TiNi2Cu intermetallic [#119] by DFT (r2SCAN) (remark: doubtful: two programs disagree under PBEsol) → c-axis resistivity scaling figure of merit (ρ_0λ) 17.62 10⁻¹⁶ Ω m²
Co2NbSi2 [I4/mmm] by DFT (r2SCAN) → c-axis resistivity scaling figure of merit (ρ_0λ) 8.023 10⁻¹⁶ Ω m²